Calculated properties

Q: What does optB88-vdW//PBE0-D3(BJ) give for the gas-phase reaction SiHBr3 → SiBr3 + H (remark: not checked against measurements)?
A: The enthalpy of reaction at 298 K is 349.3 kJ/mol.